DFT results

trigonal HfTiWN₃ (P3m1) | RPBE | E_form: -1.12 eV atom⁻¹
MgHgH3F (Amm2), at 2 GPa | HSEsol | computed Eg (direct): 1.579 eV
rhombohedral ScGa₂AlO₆ (R3) | MACE-MPA-0 (machine-learned potential) (remark: without LO-TO splitting) | highest Γ-point phonon frequency: 656 cm^-1
cubic BaTiO₃ (Pm3̄m), started as Pmmm | HSE06 | computed Eg (direct): 3.227 eV; vs expt.: band gap 3.41 eV (thermal gap from high-temperature equilibrium conductivity (above 600 C), conductivity minimum vs PO2)